Calculated properties

1. BiSc2InN4 (space group P4/mmm), on the lattice of YSc2InN4: DFT-r2SCAN near-Fermi-level density of states (DOS, window half-width ≈ 0.2 eV) 0.122 states/eV per atom
2. HgPSe2 (space group #166): WC near-Fermi-level density of states (DOS, window half-width ≈ 0.2 eV) 0.448 states/eV per atom, mean carrier speed at the Fermi energy 7.562 10⁵ m/s
3. B1 YAs: DFT-PBEsol near-Fermi-level density of states (DOS, window half-width ≈ 0.2 eV) 0.117 states/eV per atom, direction-averaged Drude plasma frequency 2.557 eV, directionally averaged resistivity–mean free path product 54.96 10⁻¹⁶ Ω m²
4. VWS2Se2, sheet: DFT-PBEsol near-Fermi-level density of states (DOS, window half-width ≈ 0.2 eV) 0.589 states/eV per atom